According to LDA, RuCo2Si6 (#164) has a lowest optical phonon at the zone centre (negative if imaginary) of 104.0 cm⁻¹. At the PET-OMAD-S (machine-learned potential) level, Hf3TiC4 (#47) shows a lowest optical phonon at the zone centre (negative if imaginary) of 132.0 cm⁻¹.